First-principles data

When phosphorus at the nitrogen position in ScZr4N4 [I4/m, No. 87] (1 out of 16) is calculated with hybrid DFT (HSE06), the DOS near EF (about ±0.4 eV) is 0.291 states/eV per atom. We ran DFT (LDA) on Hf2IrSi2 [P4/mbm, No. 127] and found that its DOS near EF (about ±0.4 eV) is 0.367 states/eV per atom. When Hf3Zr3TiN8 [R-3m, No. 166] is calculated with r²SCAN+SOC (remark: doubtful), the DOS near EF (about ±0.4 eV) is 0.212 states/eV per atom. When a neutral Al vacancy (next to 10 Al and 2 Ge) in Al8Ge [I4/mmm] (27-atom cell) is calculated with DFT (r2SCAN), the DOS near EF (about ±0.4 eV) is 0.394 states/eV per atom. We ran DFT (LDA) on Ca2Zn7In [P-4m2] and found that its DOS near EF (about ±0.4 eV) is 0.439 states/eV per atom. We ran DFT (LDA) on Ga3Al4N3As4 [Imm2, No. 44] and found that its DOS near EF (about ±0.4 eV) is 0.133 states/eV per atom. When Ti4ZnInN2 [P-6m2] is calculated with HSE03, the DOS near EF (about ±0.4 eV) is 0.367 states/eV per atom. We ran DFT (r2SCAN) on strontium at the gadolinium position in GdNiO3 [R-3c, No. 167] (1 out of 8) (remark: doubtful) and found that its DOS near EF (about ±0.4 eV) is 0.104 states/eV per atom, its spin polarization around the Fermi energy is 91.11 % and its total magnetic moment per cell is 56 Bohr magnetons. We ran DFT (r2SCAN) on LaIr2Al3 [Cmcm, No. 63] and found that its DOS near EF (about ±0.4 eV) is 0.438 states/eV per atom. We ran DFT (PBEsol) on niobium at the vanadium position in a sheet of VSe5 (1 out of 6) (remark: doubtful) and found that its DOS near EF (about ±0.4 eV) is 0.316 states/eV per atom. We ran DFT (PBEsol) on Cr2Ti3NbN6 [P3m1] and found that its DOS near EF (about ±0.4 eV) is 0.467 states/eV per atom, its spin polarization around the Fermi energy is 8.73 % and its maximum site-projected spin moment is 1.990 Bohr magnetons. When silicon at the indium position in La4InGa2 [R-3m, No. 166] (1 out of 4) is calculated with hybrid DFT (HSE06), the DOS near EF (about ±0.4 eV) is 0.709 states/eV per atom. We ran DFT (r2SCAN) on Pd2AsTe [P21/c, No. 14] and found that its DOS near EF (about ±0.4 eV) is 0.457 states/eV per atom. We ran r²SCAN+rVV10+SOC on lead at the gallium position in LaY3Ga4 [P4/mmm, No. 123] (1 out of 16) and found that its DOS near EF (about ±0.4 eV) is 0.462 states/eV per atom. When a neutral zirconium-on-indium antisite in Heusler ZrAu2In (supercell of 32 atoms) is calculated with BLYP, the DOS near EF (about ±0.4 eV) is 0.450 states/eV per atom. When C substituting for B in La3Pt9ZnB2 [P-3m1] (1 in 4) is calculated with rev-vdW-DF2, the DOS near EF (about ±0.4 eV) is 0.254 states/eV per atom. When Pd3NiSn6 [P21/c, No. 14] is calculated with optPBE-vdW, the DOS near EF (about ±0.4 eV) is 0.434 states/eV per atom. When MgRhCo2C [P4/mmm, No. 123] is calculated with hybrid DFT (HSE06) (remark: doubtful: the run may have ended in a false, metastable or unconverged electronic or spin state), the DOS near EF (about ±0.4 eV) is 0.275 states/eV per atom, the spin polarization around the Fermi energy is -3.97 % and the maximum site-projected spin moment is 1.753 Bohr magnetons. We ran DFT (PBEsol) on tantalum at the zirconium position in HfZr2TiSi8 [Amm2, No. 38] (16.7% Ta-doped) and found that its DOS near EF (about ±0.4 eV) is 0.307 states/eV per atom. When selenium at the oxygen position (site 2 of 2) in KSrNb2O6 [Cmmm, No. 65] (1 out of 18) is calculated with DFT (PBEsol), the DOS near EF (about ±0.4 eV) is 0.189 states/eV per atom. We ran DFT (LDA) on Pd5CuSn2 [Pbam] and found that its DOS near EF (about ±0.4 eV) is 0.374 states/eV per atom. We ran r²SCAN+SOC on a neutral Pd vacancy (next to 2 Al, 2 Hf and 8 Pd) in HfPd6Al [P4/mmm] (32-atom cell) and found that its DOS near EF (about ±0.4 eV) is 0.345 states/eV per atom. When tungsten at the molybdenum position in TiMoNi2Al4 [Pmm2, No. 25] (1 out of 4) is calculated with hybrid DFT (HSE06), the DOS near EF (about ±0.4 eV) is 0.416 states/eV per atom. We ran DFT (r2SCAN) on Sn substituting for Al (site 1 of 3) in TiAl2 [Cmmm] (1 in 24) and found that its DOS near EF (about ±0.4 eV) is 0.438 states/eV per atom. When titanium at the chromium position in WMoCrC3 [P-6, No. 174] (1 out of 6) is calculated with r²SCAN+rVV10, the DOS near EF (about ±0.4 eV) is 0.319 states/eV per atom. We ran DFT (PBEsol) on a neutral vacancy on the tellurium sublattice (site 2 of 2) in Y8Si3PTe4 [R-3m, No. 166] (supercell of 32 atoms) and found that its DOS near EF (about ±0.4 eV) is 0.334 states/eV per atom. When PuOsB4 [Cmmm, No. 65] is calculated with DFT (LDA) (remark: not the ground state), the DOS near EF (about ±0.4 eV) is 0.876 states/eV per atom, the spin polarization around the Fermi energy is 70.59 % and the maximum site-projected spin moment is 4.014 Bohr magnetons. When N substituting for C (next to 6 Zr) in ZrTaCSn [P-3m1] (1 in 8) is calculated with HISS, the DOS near EF (about ±0.4 eV) is 0.306 states/eV per atom. We ran N12 on Zn substituting for Ga in Hf2GaC [P63/mmc] (1 in 8) and found that its DOS near EF (about ±0.4 eV) is 0.384 states/eV per atom. When V2CrS6 [P-1, No. 2] is calculated with rVV10, the DOS near EF (about ±0.4 eV) is 0.550 states/eV per atom, the spin polarization around the Fermi energy is -17.37 % and the maximum site-projected spin moment is 1.996 Bohr magnetons. We ran BEEF-vdW on Sb substituting for Zr in ZrTiSe4 [P2/m] (1 in 4) and found that its DOS near EF (about ±0.4 eV) is 0.291 states/eV per atom. When a neutral aluminum-on-palladium antisite in HfFePdAl [I-4m2, No. 119] (supercell of 32 atoms) is calculated with DFT (r2SCAN), the DOS near EF (about ±0.4 eV) is 0.533 states/eV per atom, the spin polarization around the Fermi energy is 0.38 %, the total magnetic moment per cell is 0.151 Bohr magnetons and the maximum site-projected spin moment is 2.022 Bohr magnetons.